Simulation summary

ωB97M(2)//PBE0-D3(BJ) run on the gas-phase reaction Si(OMe)3(OiPr) → Si(OH)(OMe)3 + propene (remark: not checked against measurements) finished: one-step enthalpic barrier at 298 K = 249.4 kJ/mol
r2SCAN with HSE06 band edges run on YAl3N4 (Cm), Cu on Al's site, an ordered alloy, on the 2a site with 4 N neighbours at a mean 1.96 Å (remark: less sure for a partly filled d or f shell; a charge may not be stable; an unsure finite-size correction; the carriers may be the host's own; the host's gap may be too narrow; this method missed its lab check) finished: (4+/3+) level relative to the valence band maximum = 0.25 eV, (4+/3+) level's depth below the conduction band minimum = 3.46 eV
rev-vdW-DF2//r2SCAN+rVV10 run on amorphous Al2O3 with 7.2×10¹⁴ F atoms/cm², ligand transfer F* + Hacac → acac* + HF, which hands acac to a top Al atom (originally bonded to 2 O and 2 F), 1.11 nm² supercell (remark: r2SCAN+rVV10 missed its lab check on barriers; a higher saddle may lie on the way; one patch of a glass that a learned potential made; the barrier may be largely the molecule's release from another site; the surface is metastable, as it has a lower form) finished: activation barrier relative to the adsorbed state = 1.29 eV, TS energy relative to separated reactants = -0.30 eV, reverse activation barrier relative to the adsorbed products = 0.05 eV
rev-vdW-DF2 run on Si(OEt)4 adsorbed on bare TiN(100), associative (non-dissociative) adsorption at 0.86 nm⁻² (remark: the same calculation in r2SCAN+rVV10 missed its lab check) finished: adsorption energy E_ads (negative = exothermic) = -1.76 eV
DFT-PBEsol run on the Σ9 (110)/(-7-78)[1-10] asymmetric tilt grain boundary in bcc Ta (remark: not checked against measurements; may depend on the cell's size) finished: separation work = 4.16 J/m²
scalar-relativistic r2SCAN run on free pair of neutral nitrogen and scandium atoms, most stable electronic state found within the spin-unrestricted approach finished: excess of α over β electrons at an interatomic distance of 0.1 Å = 2, excess of α over β electrons at an interatomic distance of 0.6 Å = 2, excess of α over β electrons at an interatomic distance of 0.7 Å = 2, excess of α over β electrons at an interatomic distance of 1.1 Å = 0.00, excess of α over β electrons at an interatomic distance of 1.2 Å = 0.00, excess of α over β electrons at an interatomic distance of 1.3 Å = 0.00
DFT-r2SCAN run on bixbyite In2O3, vacant O site, in the q = 0 charge state (remark: this charge is never the stable one in HSE06; the vacancy's electrons may be shared out unevenly) finished: O Bader charge (mean of 4 atoms, 3.3 Å from defect centre) = -1.28 e, O Bader charge (mean of 2 atoms, 3.6 Å from defect centre) = -1.28 e, O Bader charge (one atom, 3.8 Å from the defect center) = -1.29 e
r2SCAN ΔSCF run on a-InGaZnO4 (cooling rate 3 K/ps), O atom (neighbours Ga at 1.81 Å (which has 4 O), Ga at 1.89 Å (4 O), In at 2.15 Å (6 O)), quenched, defect-free, sample ID 5 (remark: not checked against measurements; a learned potential made the glass) finished: XPS chemical shift ΔE_b of the O 1s level relative to its mean in the defect-free film = 0.39 eV